Computed values

Calculations on CaAg$_{2}$SnSe$_{4}$ (space group I222) with r2SCAN+rVV10 and r2SCAN (remark: signs depend on the cell's orientation) yield a piezoelectric tensor component e$_{14}$ of -0.40 C/m², a piezoelectric tensor component e$_{25}$ of -0.13 C/m² and a piezoelectric tensor component e$_{36}$ of -0.80 C/m².
With r2SCAN+SOC, we obtain for holes in YPdAs (space group Pnma) (remark: The undoped crystal's own electrons and holes change the coefficient by 10 μV/K or more up to 10¹⁹ per cm³ at 300 K, up to 10²⁰ at 600 K and up to 10²⁰ at 900 K, and the second set's often at heavier doping and lower temperature too. Those values, of which some even have their sign reversed, hang on the gap, and on giving electrons and holes the same relaxation time. r2SCAN can close a real gap. HSE06 gives these bands a gap of 0.02 eV) a peak thermoelectric power factor per relaxation time at 300 K of 5.5 ×10¹⁰ W/(m K² s), a peak thermoelectric power factor per relaxation time at 600 K of 6.1 ×10¹⁰ W/(m K² s) and a peak thermoelectric power factor per relaxation time at 900 K of 8.5 ×10¹⁰ W/(m K² s).
Calculations on SiTe2 (space group I-42d) with r²SCAN yield a NLO coefficient d$_{powder}$ of 59.4 pm/V, a largest second-harmonic generation d coefficient for all-parallel polarisations of 81.2 pm/V and a Miller δ of 0.163 pm/V.
Calculations on Ba$_{3}$Bi$_{2}$TeO$_{9}$ (space group P-3c1) with r²SCAN yield a pressure dependence ∂ν$_{i}$/∂P of the highest-frequency vibration of 6.4 cm-1/GPa, a mode Grüneisen parameter of the highest-frequency phonon of 0.99, a minimum mode Grüneisen parameter γ$_{min}$ (ω ≥ 50 cm-1) of 0.31 and an incompressibility of 103 GPa.